Simulation summary

α-cristobalite SiO2(101) with 4.9 single silanols per nm², band of the bend of OH bonded to Si (mixed with the Si-O stretch of OH bonded to Si; the higher in wavenumber of 2 such; one mode per cell) at the reacting site after the step O-HfI3* + H2S → O-HfI2(SH)* + HI (earlier: HfI4 binds at O-H and loses I as HI), 1.6 nm² cell / r2SCAN+rVV10 (remark: such values missed their lab check in r2SCAN+rVV10; the product may have lower forms) / harmonic frequency: 1003 1/cm